{"formula": "gaseous GaMe(SH)", "case": "name: methyl(sulfanyl)gallium", "xc": "binary-encounter-Bethe (BEB) theory on G0W0 levels//ωB97X-D3(BJ)", "remark": "not checked against measurements", "total ionisation cross section σ_ion for 50 eV electrons [Å²]": 10.9, "total ionisation cross section σ_ion for 70 eV electrons [Å²]": 11.1, "total ionisation cross section σ_ion for 100 eV electrons [Å²]": 10.5, "total ionisation cross section σ_ion for 200 eV electrons [Å²]": 8.22, "total ionisation cross section σ_ion for 500 eV electrons [Å²]": 4.91, "total ionisation cross section σ_ion for 1000 eV electrons [Å²]": 3.05}
{"formula": "gaseous Rh(hfac)(cod)", "case": "name: (1,5-cyclooctadiene)(hexafluoroacetylacetonato)rhodium", "xc": "binary-encounter-Bethe (BEB) theory on G0W0 levels//ωB97X-D3(BJ)", "remark": "not checked against measurements", "total ionisation cross section σ_ion for 50 eV electrons [Å²]": 41.3, "total ionisation cross section σ_ion for 70 eV electrons [Å²]": 45.3, "total ionisation cross section σ_ion for 100 eV electrons [Å²]": 45.6, "total ionisation cross section σ_ion for 200 eV electrons [Å²]": 38.3, "total ionisation cross section σ_ion for 500 eV electrons [Å²]": 23.6, "total ionisation cross section σ_ion for 1000 eV electrons [Å²]": 14.6}
{"formula": "gaseous Ru(PhEt)", "case": "name: (ethylbenzene)ruthenium", "xc": "binary-encounter-Bethe (BEB) theory on G0W0 levels//ωB97X-D3(BJ)", "remark": "not checked against measurements", "total ionisation cross section σ_ion for 50 eV electrons [Å²]": 29.1, "total ionisation cross section σ_ion for 70 eV electrons [Å²]": 30.1, "total ionisation cross section σ_ion for 100 eV electrons [Å²]": 28.9, "total ionisation cross section σ_ion for 200 eV electrons [Å²]": 22.6, "total ionisation cross section σ_ion for 500 eV electrons [Å²]": 13.2, "total ionisation cross section σ_ion for 1000 eV electrons [Å²]": 7.95}
{"formula": "gaseous LuMe", "case": "name: methyllutetium", "xc": "binary-encounter-Bethe (BEB) theory on G0W0 levels//ωB97X-D3(BJ)", "remark": "not checked against measurements", "total ionisation cross section σ_ion for 50 eV electrons [Å²]": 9.23, "total ionisation cross section σ_ion for 70 eV electrons [Å²]": 9.35, "total ionisation cross section σ_ion for 100 eV electrons [Å²]": 8.92, "total ionisation cross section σ_ion for 200 eV electrons [Å²]": 7.16, "total ionisation cross section σ_ion for 500 eV electrons [Å²]": 4.59, "total ionisation cross section σ_ion for 1000 eV electrons [Å²]": 3.04}
{"formula": "gaseous Ru(CO)3(N2)", "case": "name: tricarbonyl(dinitrogen)ruthenium", "xc": "binary-encounter-Bethe (BEB) theory on G0W0 levels//ωB97X-D3(BJ)", "remark": "not checked against measurements", "total ionisation cross section σ_ion for 50 eV electrons [Å²]": 16.7, "total ionisation cross section σ_ion for 70 eV electrons [Å²]": 18.2, "total ionisation cross section σ_ion for 100 eV electrons [Å²]": 18.3, "total ionisation cross section σ_ion for 200 eV electrons [Å²]": 15.4, "total ionisation cross section σ_ion for 500 eV electrons [Å²]": 9.51, "total ionisation cross section σ_ion for 1000 eV electrons [Å²]": 5.89}
{"formula": "gaseous Nb(SH)", "case": "name: (sulfanyl)niobium", "xc": "binary-encounter-Bethe (BEB) theory on G0W0 levels//ωB97X-D3(BJ)", "remark": "not checked against measurements", "total ionisation cross section σ_ion for 50 eV electrons [Å²]": 12.2, "total ionisation cross section σ_ion for 70 eV electrons [Å²]": 12.0, "total ionisation cross section σ_ion for 100 eV electrons [Å²]": 11.1, "total ionisation cross section σ_ion for 200 eV electrons [Å²]": 8.21, "total ionisation cross section σ_ion for 500 eV electrons [Å²]": 4.60, "total ionisation cross section σ_ion for 1000 eV electrons [Å²]": 2.73}
{"formula": "gaseous MoCl(NCMe)2", "case": "name: bis(acetonitrile)chloromolybdenum", "xc": "binary-encounter-Bethe (BEB) theory on G0W0 levels//ωB97X-D3(BJ)", "remark": "not checked against measurements", "total ionisation cross section σ_ion for 50 eV electrons [Å²]": 21.2, "total ionisation cross section σ_ion for 70 eV electrons [Å²]": 22.4, "total ionisation cross section σ_ion for 100 eV electrons [Å²]": 21.8, "total ionisation cross section σ_ion for 200 eV electrons [Å²]": 17.4, "total ionisation cross section σ_ion for 500 eV electrons [Å²]": 10.2, "total ionisation cross section σ_ion for 1000 eV electrons [Å²]": 6.19}
{"formula": "gaseous Ru(acac)", "case": "name: (acetylacetonato)ruthenium", "xc": "binary-encounter-Bethe (BEB) theory on G0W0 levels//ωB97X-D3(BJ)", "remark": "not checked against measurements; a ground state's spin is unsure", "total ionisation cross section σ_ion for 50 eV electrons [Å²]": 24.1, "total ionisation cross section σ_ion for 70 eV electrons [Å²]": 25.3, "total ionisation cross section σ_ion for 100 eV electrons [Å²]": 24.6, "total ionisation cross section σ_ion for 200 eV electrons [Å²]": 19.8, "total ionisation cross section σ_ion for 500 eV electrons [Å²]": 11.8, "total ionisation cross section σ_ion for 1000 eV electrons [Å²]": 7.17}
{"formula": "gaseous TaCl(NMe2)", "case": "name: chloro(dimethylamido)tantalum", "xc": "binary-encounter-Bethe (BEB) theory on G0W0 levels//ωB97X-D3(BJ)", "remark": "not checked against measurements; a ground state's spin is unsure; spin-contaminated", "total ionisation cross section σ_ion for 50 eV electrons [Å²]": 18.0, "total ionisation cross section σ_ion for 70 eV electrons [Å²]": 18.4, "total ionisation cross section σ_ion for 100 eV electrons [Å²]": 17.5, "total ionisation cross section σ_ion for 200 eV electrons [Å²]": 13.5, "total ionisation cross section σ_ion for 500 eV electrons [Å²]": 7.77, "total ionisation cross section σ_ion for 1000 eV electrons [Å²]": 4.67}
{"formula": "gaseous Co(vtms)(CO)(NO)", "case": "name: carbonyl(nitrosyl)(vinyltrimethylsilane)cobalt", "xc": "binary-encounter-Bethe (BEB) theory on Hartree-Fock orbitals with an ωB97M-V threshold", "remark": "not checked against measurements; its ionization threshold is unsure; Hartree-Fock's electronic state differs from DFT's, so it's rougher; spin-contaminated", "total ionisation cross section σ_ion for 50 eV electrons [Å²]": 21.6, "total ionisation cross section σ_ion for 70 eV electrons [Å²]": 23.7, "total ionisation cross section σ_ion for 100 eV electrons [Å²]": 23.8, "total ionisation cross section σ_ion for 200 eV electrons [Å²]": 20.0, "total ionisation cross section σ_ion for 500 eV electrons [Å²]": 12.3, "total ionisation cross section σ_ion for 1000 eV electrons [Å²]": 7.65}
{"formula": "gaseous Mo(PhEt)(CO)", "case": "name: carbonyl(ethylbenzene)molybdenum", "xc": "binary-encounter-Bethe (BEB) theory on G0W0 levels//ωB97X-D3(BJ)", "remark": "not checked against measurements", "total ionisation cross section σ_ion for 50 eV electrons [Å²]": 30.7, "total ionisation cross section σ_ion for 70 eV electrons [Å²]": 31.9, "total ionisation cross section σ_ion for 100 eV electrons [Å²]": 30.7, "total ionisation cross section σ_ion for 200 eV electrons [Å²]": 24.1, "total ionisation cross section σ_ion for 500 eV electrons [Å²]": 14.1, "total ionisation cross section σ_ion for 1000 eV electrons [Å²]": 8.50}
{"formula": "gaseous Y(SH)", "case": "name: (sulfanyl)yttrium", "xc": "binary-encounter-Bethe (BEB) theory on G0W0 levels//ωB97X-D3(BJ)", "remark": "not checked against measurements", "total ionisation cross section σ_ion for 50 eV electrons [Å²]": 11.4, "total ionisation cross section σ_ion for 70 eV electrons [Å²]": 10.9, "total ionisation cross section σ_ion for 100 eV electrons [Å²]": 9.86, "total ionisation cross section σ_ion for 200 eV electrons [Å²]": 7.11, "total ionisation cross section σ_ion for 500 eV electrons [Å²]": 3.91, "total ionisation cross section σ_ion for 1000 eV electrons [Å²]": 2.31}
{"formula": "gaseous Ir(CNMe)", "case": "name: (methyl isocyanide)iridium", "xc": "binary-encounter-Bethe (BEB) theory on G0W0 levels//ωB97X-D3(BJ)", "remark": "not checked against measurements", "total ionisation cross section σ_ion for 50 eV electrons [Å²]": 15.7, "total ionisation cross section σ_ion for 70 eV electrons [Å²]": 16.1, "total ionisation cross section σ_ion for 100 eV electrons [Å²]": 15.4, "total ionisation cross section σ_ion for 200 eV electrons [Å²]": 12.0, "total ionisation cross section σ_ion for 500 eV electrons [Å²]": 7.04, "total ionisation cross section σ_ion for 1000 eV electrons [Å²]": 4.26}
{"formula": "gaseous SiI", "case": "name: iodosilylidyne radical", "xc": "binary-encounter-Bethe (BEB) theory on G0W0 levels//ωB97X-D3(BJ)", "remark": "not checked against measurements", "total ionisation cross section σ_ion for 50 eV electrons [Å²]": 10.0, "total ionisation cross section σ_ion for 70 eV electrons [Å²]": 9.58, "total ionisation cross section σ_ion for 100 eV electrons [Å²]": 8.57, "total ionisation cross section σ_ion for 200 eV electrons [Å²]": 6.03, "total ionisation cross section σ_ion for 500 eV electrons [Å²]": 3.23, "total ionisation cross section σ_ion for 1000 eV electrons [Å²]": 1.89}
{"formula": "gaseous Mo(allyl)(CO)", "case": "name: (allyl)(carbonyl)molybdenum", "xc": "binary-encounter-Bethe (BEB) theory on G0W0 levels//ωB97X-D3(BJ)", "remark": "not checked against measurements; a ground state's spin is unsure", "total ionisation cross section σ_ion for 50 eV electrons [Å²]": 18.9, "total ionisation cross section σ_ion for 70 eV electrons [Å²]": 19.6, "total ionisation cross section σ_ion for 100 eV electrons [Å²]": 18.9, "total ionisation cross section σ_ion for 200 eV electrons [Å²]": 14.9, "total ionisation cross section σ_ion for 500 eV electrons [Å²]": 8.70, "total ionisation cross section σ_ion for 1000 eV electrons [Å²]": 5.26}
{"formula": "gaseous NbMe3", "case": "name: trimethylniobium", "xc": "binary-encounter-Bethe (BEB) theory on G0W0 levels//ωB97X-D3(BJ)", "remark": "not checked against measurements", "total ionisation cross section σ_ion for 50 eV electrons [Å²]": 16.5, "total ionisation cross section σ_ion for 70 eV electrons [Å²]": 17.0, "total ionisation cross section σ_ion for 100 eV electrons [Å²]": 16.1, "total ionisation cross section σ_ion for 200 eV electrons [Å²]": 12.4, "total ionisation cross section σ_ion for 500 eV electrons [Å²]": 7.13, "total ionisation cross section σ_ion for 1000 eV electrons [Å²]": 4.28}
{"formula": "gaseous Cu(acac)(NMe3)", "case": "name: (acetylacetonato)(trimethylamine)copper", "xc": "binary-encounter-Bethe (BEB) theory on G0W0 levels//ωB97X-D3(BJ)", "remark": "not checked against measurements", "total ionisation cross section σ_ion for 50 eV electrons [Å²]": 29.8, "total ionisation cross section σ_ion for 70 eV electrons [Å²]": 32.3, "total ionisation cross section σ_ion for 100 eV electrons [Å²]": 32.2, "total ionisation cross section σ_ion for 200 eV electrons [Å²]": 26.9, "total ionisation cross section σ_ion for 500 eV electrons [Å²]": 16.8, "total ionisation cross section σ_ion for 1000 eV electrons [Å²]": 10.5}
{"formula": "gaseous Rh(Me-amd)(CO)2", "case": "name: dicarbonyl(N,N'-dimethylacetamidinato)rhodium", "xc": "binary-encounter-Bethe (BEB) theory on G0W0 levels//ωB97X-D3(BJ)", "remark": "not checked against measurements", "total ionisation cross section σ_ion for 50 eV electrons [Å²]": 26.4, "total ionisation cross section σ_ion for 70 eV electrons [Å²]": 28.3, "total ionisation cross section σ_ion for 100 eV electrons [Å²]": 28.0, "total ionisation cross section σ_ion for 200 eV electrons [Å²]": 22.9, "total ionisation cross section σ_ion for 500 eV electrons [Å²]": 13.7, "total ionisation cross section σ_ion for 1000 eV electrons [Å²]": 8.42}
{"formula": "gaseous Mo(NH2)", "case": "name: amidomolybdenum", "xc": "binary-encounter-Bethe (BEB) theory on G0W0 levels//ωB97X-D3(BJ)", "remark": "not checked against measurements; a structure keeps a stray imaginary mode", "total ionisation cross section σ_ion for 50 eV electrons [Å²]": 10.3, "total ionisation cross section σ_ion for 70 eV electrons [Å²]": 10.4, "total ionisation cross section σ_ion for 100 eV electrons [Å²]": 9.88, "total ionisation cross section σ_ion for 200 eV electrons [Å²]": 7.67, "total ionisation cross section σ_ion for 500 eV electrons [Å²]": 4.45, "total ionisation cross section σ_ion for 1000 eV electrons [Å²]": 2.69}
{"formula": "gaseous Ti(NMe2)4", "case": "name: tetrakis(dimethylamido)titanium (TDMAT)", "xc": "binary-encounter-Bethe (BEB) theory on G0W0 levels//ωB97X-D3(BJ)", "remark": "not checked against measurements", "total ionisation cross section σ_ion for 50 eV electrons [Å²]": 38.3, "total ionisation cross section σ_ion for 70 eV electrons [Å²]": 40.3, "total ionisation cross section σ_ion for 100 eV electrons [Å²]": 39.1, "total ionisation cross section σ_ion for 200 eV electrons [Å²]": 30.9, "total ionisation cross section σ_ion for 500 eV electrons [Å²]": 18.1, "total ionisation cross section σ_ion for 1000 eV electrons [Å²]": 11.0}
{"formula": "gaseous Hf(NHMe)(NMe2)3", "case": "name: tris(dimethylamido)(methylamido)hafnium", "xc": "binary-encounter-Bethe (BEB) theory on Hartree-Fock orbitals with an ωB97M-V threshold", "remark": "not checked against measurements", "total ionisation cross section σ_ion for 50 eV electrons [Å²]": 30.6, "total ionisation cross section σ_ion for 70 eV electrons [Å²]": 32.7, "total ionisation cross section σ_ion for 100 eV electrons [Å²]": 32.0, "total ionisation cross section σ_ion for 200 eV electrons [Å²]": 25.6, "total ionisation cross section σ_ion for 500 eV electrons [Å²]": 15.1, "total ionisation cross section σ_ion for 1000 eV electrons [Å²]": 9.14}
{"formula": "gaseous Zr(O)H", "case": "name: hydridooxozirconium", "xc": "binary-encounter-Bethe (BEB) theory on G0W0 levels//ωB97X-D3(BJ)", "remark": "not checked against measurements", "total ionisation cross section σ_ion for 50 eV electrons [Å²]": 7.67, "total ionisation cross section σ_ion for 70 eV electrons [Å²]": 7.87, "total ionisation cross section σ_ion for 100 eV electrons [Å²]": 7.54, "total ionisation cross section σ_ion for 200 eV electrons [Å²]": 5.95, "total ionisation cross section σ_ion for 500 eV electrons [Å²]": 3.50, "total ionisation cross section σ_ion for 1000 eV electrons [Å²]": 2.13}
{"formula": "gaseous Hf(OH)2", "case": "name: dihydroxohafnium", "xc": "binary-encounter-Bethe (BEB) theory on G0W0 levels//ωB97X-D3(BJ)", "remark": "not checked against measurements", "total ionisation cross section σ_ion for 50 eV electrons [Å²]": 9.59, "total ionisation cross section σ_ion for 70 eV electrons [Å²]": 9.87, "total ionisation cross section σ_ion for 100 eV electrons [Å²]": 9.51, "total ionisation cross section σ_ion for 200 eV electrons [Å²]": 7.59, "total ionisation cross section σ_ion for 500 eV electrons [Å²]": 4.52, "total ionisation cross section σ_ion for 1000 eV electrons [Å²]": 2.76}
{"formula": "gaseous W(CO)4(NMe3)", "case": "name: tetracarbonyl(trimethylamine)tungsten", "xc": "binary-encounter-Bethe (BEB) theory on G0W0 levels//ωB97X-D3(BJ)", "remark": "not checked against measurements", "total ionisation cross section σ_ion for 50 eV electrons [Å²]": 28.3, "total ionisation cross section σ_ion for 70 eV electrons [Å²]": 30.4, "total ionisation cross section σ_ion for 100 eV electrons [Å²]": 30.0, "total ionisation cross section σ_ion for 200 eV electrons [Å²]": 24.5, "total ionisation cross section σ_ion for 500 eV electrons [Å²]": 14.7, "total ionisation cross section σ_ion for 1000 eV electrons [Å²]": 9.01}
{"formula": "gaseous Ni(OAc)", "case": "name: (acetato)nickel", "xc": "binary-encounter-Bethe (BEB) theory on G0W0 levels//ωB97X-D3(BJ)", "remark": "not checked against measurements", "total ionisation cross section σ_ion for 50 eV electrons [Å²]": 11.3, "total ionisation cross section σ_ion for 70 eV electrons [Å²]": 12.5, "total ionisation cross section σ_ion for 100 eV electrons [Å²]": 12.8, "total ionisation cross section σ_ion for 200 eV electrons [Å²]": 11.2, "total ionisation cross section σ_ion for 500 eV electrons [Å²]": 7.38, "total ionisation cross section σ_ion for 1000 eV electrons [Å²]": 4.72}
{"formula": "gaseous MoCp2Br", "case": "name: bromobis(cyclopentadienyl)molybdenum", "xc": "binary-encounter-Bethe (BEB) theory on G0W0 levels//ωB97X-D3(BJ)", "remark": "not checked against measurements", "total ionisation cross section σ_ion for 50 eV electrons [Å²]": 34.9, "total ionisation cross section σ_ion for 70 eV electrons [Å²]": 35.9, "total ionisation cross section σ_ion for 100 eV electrons [Å²]": 34.3, "total ionisation cross section σ_ion for 200 eV electrons [Å²]": 26.5, "total ionisation cross section σ_ion for 500 eV electrons [Å²]": 15.3, "total ionisation cross section σ_ion for 1000 eV electrons [Å²]": 9.20}
{"formula": "gaseous InMeI", "case": "name: iodo(methyl)indium", "xc": "binary-encounter-Bethe (BEB) theory on G0W0 levels//ωB97X-D3(BJ)", "remark": "not checked against measurements", "total ionisation cross section σ_ion for 50 eV electrons [Å²]": 13.6, "total ionisation cross section σ_ion for 70 eV electrons [Å²]": 13.7, "total ionisation cross section σ_ion for 100 eV electrons [Å²]": 12.8, "total ionisation cross section σ_ion for 200 eV electrons [Å²]": 9.79, "total ionisation cross section σ_ion for 500 eV electrons [Å²]": 5.69, "total ionisation cross section σ_ion for 1000 eV electrons [Å²]": 3.45}
{"formula": "gaseous PtMe(cod)", "case": "name: (1,5-cyclooctadiene)(methyl)platinum", "xc": "binary-encounter-Bethe (BEB) theory on G0W0 levels//ωB97X-D3(BJ)", "remark": "not checked against measurements", "total ionisation cross section σ_ion for 50 eV electrons [Å²]": 32.6, "total ionisation cross section σ_ion for 70 eV electrons [Å²]": 33.9, "total ionisation cross section σ_ion for 100 eV electrons [Å²]": 32.6, "total ionisation cross section σ_ion for 200 eV electrons [Å²]": 25.5, "total ionisation cross section σ_ion for 500 eV electrons [Å²]": 14.9, "total ionisation cross section σ_ion for 1000 eV electrons [Å²]": 8.98}
{"formula": "gaseous Ru(EtCp)Me(CO)", "case": "name: carbonyl(ethylcyclopentadienyl)(methyl)ruthenium", "xc": "binary-encounter-Bethe (BEB) theory on G0W0 levels//ωB97X-D3(BJ)", "remark": "not checked against measurements", "total ionisation cross section σ_ion for 50 eV electrons [Å²]": 29.7, "total ionisation cross section σ_ion for 70 eV electrons [Å²]": 31.3, "total ionisation cross section σ_ion for 100 eV electrons [Å²]": 30.4, "total ionisation cross section σ_ion for 200 eV electrons [Å²]": 24.2, "total ionisation cross section σ_ion for 500 eV electrons [Å²]": 14.3, "total ionisation cross section σ_ion for 1000 eV electrons [Å²]": 8.67}
{"formula": "gaseous Cu(nacnac)(N2)", "case": "name: (N,N'-dimethyl-2,4-pentanediiminato)(dinitrogen)copper", "xc": "binary-encounter-Bethe (BEB) theory on Hartree-Fock orbitals with an ωB97M-V threshold", "remark": "not checked against measurements", "total ionisation cross section σ_ion for 50 eV electrons [Å²]": 23.6, "total ionisation cross section σ_ion for 70 eV electrons [Å²]": 25.8, "total ionisation cross section σ_ion for 100 eV electrons [Å²]": 25.9, "total ionisation cross section σ_ion for 200 eV electrons [Å²]": 21.8, "total ionisation cross section σ_ion for 500 eV electrons [Å²]": 13.6, "total ionisation cross section σ_ion for 1000 eV electrons [Å²]": 8.49}
{"formula": "gaseous La(NEtMe)2(OH)", "case": "name: bis(ethylmethylamido)(hydroxo)lanthanum", "xc": "binary-encounter-Bethe (BEB) theory on Hartree-Fock orbitals with an ωB97M-V threshold", "remark": "not checked against measurements", "total ionisation cross section σ_ion for 50 eV electrons [Å²]": 26.6, "total ionisation cross section σ_ion for 70 eV electrons [Å²]": 28.3, "total ionisation cross section σ_ion for 100 eV electrons [Å²]": 27.7, "total ionisation cross section σ_ion for 200 eV electrons [Å²]": 22.1, "total ionisation cross section σ_ion for 500 eV electrons [Å²]": 13.0, "total ionisation cross section σ_ion for 1000 eV electrons [Å²]": 7.89}
{"formula": "gaseous Ir(iPr-amd)", "case": "name: (N,N'-diisopropylacetamidinato)iridium", "xc": "binary-encounter-Bethe (BEB) theory on G0W0 levels//ωB97X-D3(BJ)", "remark": "not checked against measurements", "total ionisation cross section σ_ion for 50 eV electrons [Å²]": 37.8, "total ionisation cross section σ_ion for 70 eV electrons [Å²]": 39.1, "total ionisation cross section σ_ion for 100 eV electrons [Å²]": 37.5, "total ionisation cross section σ_ion for 200 eV electrons [Å²]": 29.3, "total ionisation cross section σ_ion for 500 eV electrons [Å²]": 17.0, "total ionisation cross section σ_ion for 1000 eV electrons [Å²]": 10.3}